Simulation summary

Within r2SCAN, CaMnAu₂ [Fm-3m, no. 225] is found to have a lowest optical phonon at the zone centre (negative if imaginary) of 54.30 cm⁻¹.

SnBi₂O₆ [P-31m, no. 162] (under 7.5 GPa pressure) was studied in r2SCAN, where its density of states within about 0.2 eV of the Fermi level equals 0.313 states/eV per atom.

Within r2SCAN, tantalum arsenide [I4₁md, no. 109] (sheared by +1.8% between the [110] and [001] axes) is found to have an energy relative to the unstrained cell of 1.535 meV/atom and a shear stress of 1.563 GPa.

BiAlB₂O₆ [C2, no. 5] was studied in GLLB-SC, where its electron effective mass equals 0.95 m_e.